DFT results

Formula	Space group	Functional	Shear modulus [GPa]	Young's modulus [GPa]
trigonal TaOsC	P3	r²SCAN	218.8	546